At the r2SCAN+rVV10 level, SrP(10-10) on Ca4P2O(110) shows a work of separation of 1.08 J/m², a shortest distance across of 2.63 Å and an interface dipole of 0.993 eV.
At the r2SCAN+rVV10 level, I41/amd Sn(110) on Pmmn RuB2(110), fit 3 shows a work of separation of 1.88 J/m², a shortest distance across of 2.40 Å and a contact potential of -0.865 eV.
At the r2SCAN+rVV10 level, I41/amd ScVO4(101) on P42/mnm TiO2(110), fit 3 shows a work of separation of 0.786 J/m², a shortest distance across of 1.83 Å and an interface dipole of -0.183 eV.
According to r2SCAN+rVV10, Ag(100) on HoNiSb(100) (remark: this method failed a lab check: work of separation) has a work of separation of 1.94 J/m².
According to r2SCAN+rVV10, TaAs(001) on MgCu2(100), fit 2 has a work of separation of 1.43 J/m², a shortest distance across of 2.44 Å and a contact potential of 0.0698 eV.
At the r2SCAN+rVV10 level, Nb(110) on NbSi2(10-10) shows a work of separation of 4.66 J/m², a shortest distance across of 2.51 Å and a contact potential of 0.182 eV.
According to r2SCAN+rVV10, δ-NbN(100) on Bi2OS2(001) (remark: this method failed a lab check: work of separation) has a work of separation of 1.14 J/m².
At the r2SCAN+rVV10 level, RbAu(110) on monoclinic Ga2O3(100) shows a work of separation of 0.757 J/m², a shortest distance across of 2.64 Å and an interface dipole of -1.47 eV.
At the r2SCAN+rVV10 level, CuScO2(11-22) on BaSnO3(100), fit 2 shows a work of separation of 2.22 J/m², a shortest distance across of 1.95 Å and an interface dipole of -0.779 eV.
According to r2SCAN+rVV10, Ni3P(110) on TmMg(110) has a work of separation of 3.20 J/m², a shortest distance across of 2.56 Å and a contact potential of 1.05 eV.
At the r2SCAN+rVV10 level, LiCl(100) on c-BN(100) shows a work of separation of 1.16 J/m², a shortest distance across of 1.96 Å and an interface dipole of -0.714 eV.
At the r2SCAN+rVV10 level, Co2AlSi2(11-20) on Zn(0001), fit 2 shows a work of separation of 1.81 J/m², a shortest distance across of 2.44 Å and a contact potential of 0.795 eV.